r2SCAN+rVV10 predicts that InMe3 adsorbed on bare monoclinic ZrO2(001) (coverage 0.93 per nm², intact) (remark: the surface is metastable, as it has a lower form) has a shortest interfacial C-Zr bond, adsorbate C to substrate Zr of 2.49 angstrom, a shortest interfacial In-O bond, adsorbate In to substrate O of 2.19 angstrom, a maximum change in In–C bond length upon adsorption of 0.199 angstrom and a maximum change in C–H bond length upon adsorption of 0.017 angstrom.